{"compound": "TaF₂ + O⁺ + 2e⁻ channel in the electron ionization of gas-phase TaOF₂", "method": "r²SCAN-D4//ωB97X-D3(BJ)", "remark": "not checked against measurements; a ground state's spin is unsure", "thermodynamic energy threshold E_thr at 0 K [eV]": 21.82}
{"compound": "scandium trialuminide (Al₃Sc)", "space_group": "Pm3̄m", "system": "Ge dissolved, chemical potentials bounded by the elemental phases or spontaneous vacancy formation, competing compounds not considered", "method": "r²SCAN", "remark": "this method missed its lab check", "equilibrium activation energy Q for diffusion via Al vacancies in the Al-rich limit, measured from its lowest-energy site [eV]": 2.45, "activation energy for Al-vacancy-mediated diffusion at equilibrium under Sc-rich conditions, referenced to the most stable site [eV]": 1.79}
{"compound": "ordered Ga₀.₁₂₅Al₀.₈₇₅N", "space_group": "Cm", "system": "Ta-on-Al substitution, ordered compound, not a random alloy, Wyckoff site 4b, 4 × N at d_avg = 1.89 Å", "method": "r²SCAN with HSE06 band edges", "remark": "spin-orbit coupling matters here, and is left out; less sure for a partly filled d or f shell; a charge may not be stable; the host's gap may be too narrow", "acceptor ionization energy (0/1-) [eV]": 5.21, "trap depth Ec − Et (0/1-) [eV]": 0.02}
{"compound": "methylated amorphous SiO2 (a model of SiOCH), with 2.8 Si-CH3 and 1.4 OH per nm²", "system": "full inhibitor layer of phenol (bound by phenol → C6H5O* + H*, opening a bond of the surface), 1.45 nm² cell, 3.4 molecules per nm²", "method": "HSE06-D3(BJ)//r²SCAN+rVV10", "remark": "r2SCAN+rVV10 missed its lab check on layers' densities and losses; one patch of a glass that a learned potential made; the layer with a gap isn't in its best packing; the slab may have a lower form; this layer may not form", "reaction energy for returning the most weakly bound molecule to the layer [eV]": -2.02}